DFT results

[r2SCAN+rVV10] In2Se3-oct on GeBi2Te4 (remark: unreliable, as it has next to no gap): interlayer binding energy = 14.03 meV Å⁻², interface spacing = 3.502 Å, interface dipole Δ = 0.168 eV
[HSE06 + spin-orbit coupling] InAs0.375P0.625/In0.8125Al0.1875As on InP(001): conduction band lineup (In0.8125Al0.1875As measured from InAs0.375P0.625) = -0.026 eV, valence band lineup (InAs0.375P0.625 measured from In0.8125Al0.1875As) = -0.178 eV, theoretical energy gap of InAs0.375P0.625 = 0.956 eV, theoretical energy gap of In0.8125Al0.1875As = 0.751 eV
[r2SCAN+rVV10 with HSE06 band edges] CdSnP2(100)/CuAlTe2(001) stack, lattice match 2 (remark: not checked against measurements): valence band lineup (CdSnP2 measured from CuAlTe2) = -0.57 eV, conduction band lineup (CdSnP2 measured from CuAlTe2) = -1.48 eV
[r2SCAN+rVV10 with HSE06 band edges] Cu3Au(111) on SnO2(110) (rutile structure): n-type SBH = -0.16 eV
[r2SCAN+rVV10] P42/mnm SnO2(100) on P63mc BeO(11-20): work of separation (WoS) = 0.85 J/m², closest atomic contact across the interface = 1.69 Å, interface dipole Δ = 0.36 eV
[r2SCAN+rVV10] Pt2Te3(0001) on CaSnF6(01-12) (remark: this method failed a lab check: work of separation): work of separation (WoS) = 0.20 J/m²
[r2SCAN+rVV10] cubic CdS(100)/CuBr(100) stack, lattice match 2 (remark: not checked against measurements): valence band lineup (CdS measured from CuBr) = -1.94 eV, conduction band lineup (CdS measured from CuBr) = -1.29 eV
[r2SCAN] Ti5Si3(10-11)/Si(001) interface with Y substituted for Ti, incorporated dose: 1.69x10^14 at/cm2 (remark: the contact is strongly strained; an idealized interface; this method failed its lab check): interface segregation energy with respect to a bulk-like site in Ti5Si3 = -1.35 eV